Q: What does r2SCAN give for MgCdHg2Se4 (P3m1) (P3m1 order with 20% unlike pairs)?
A: The volume is 28.6 Å³ per atom.

Q: What does SevenNet-l3i5 (machine-learned potential) give for rubidium titanium hydride (Rb2TiH5) (P4/mmm, tetragonal)?
A: The elastic constant C44 is 9.69 GPa, the Poisson's ratio (Hill average) is 0.205, the longitudinal speed of sound in a polycrystal is 3.483 km/s, the transverse speed of sound in a polycrystal is 2.122 km/s and the elastic Debye temperature is 254.7 K.

Q: What does BEEF-vdW give for hafnium tantalum carbide (HfTa2C) (Amm2, orthorhombic)?
A: The density of states within about 0.4 eV of the Fermi level is 0.458 states/eV per atom.

Task: estimate the HSE06 result for Mg2V3O8 (C2/m) (+1.5% biaxial strain in the (001) plane).
Answer: lattice constant a 10.71 Å, lattice constant b 5.791 Å, lattice constant c 4.747 Å, density 4.046 g/cm³, mean distance to the nearest neighbour 1.868 Å and shortest distance from V to its first shell of neighbours 1.807 Å

Q: What does PET-OMat-S (machine-learned potential) give for the Nb-W-Mo compound Nb3W2Mo2 (R-3m, rhombohedral)?
A: The shear modulus (Hill average) is 76.56 GPa, the Young's modulus (Hill average) is 206.7 GPa, the elastic constant C11 is 326.4 GPa, the elastic constant C12 is 176.3 GPa, the elastic constant C13 is 185.7 GPa and the elastic constant C33 is 315.8 GPa.

Q: What does vdW-DF-cx give for C4H10N2S4 (P2_1/c, monoclinic) (under 6 GPa pressure) (remark: doubtful: the k-mesh, or the interpolation on it, may be too coarse)?
A: The volume is 8.8 Å³ per atom.

Q: What does r2SCAN give for Pt5Li (P4/mmm) (on the lattice of Pt5Cu)?
A: The bulk modulus is 132 GPa.

Task: estimate the r2SCAN+SOC result for potassium neptunium telluride (KNp2Te6) (Immm, orthorhombic) (+2% (001) biaxial strain) (remark: doubtful: the k-mesh, or the interpolation on it, may be too coarse).
Answer: largest spin moment on one atom 3.323 μB

Q: What does HSE06 give for the Mn-Al compound Mn2Al (I4/mmm, tetragonal) (+1% (110) biaxial strain)?
A: The density of states within about 0.2 eV of the Fermi level is 0.765 states/eV per atom, the mean Fermi velocity is 3.253 10⁵ m/s, the energy relative to the unstrained cell is 2.330 meV/atom and the mean in-plane stress, positive in tension is 3.926 GPa.

Task: estimate the LDA result for Zr6N (P-31m) (remark: doubtful: it includes the strain energy of another functional's geometry).
Answer: energy of formation -0.66 eV per atom

Task: estimate the PBEsol+DMFT result for MoSnS2Te2 (P-3m1, trigonal).
Answer: computed band gap 0.00 eV

Q: What does PBEsol give for the La-Co-Al compound LaCoAl6 (P4/mmm, tetragonal) (at the lattice parameters of LaCoGa6)?
A: The bulk modulus is 107 GPa.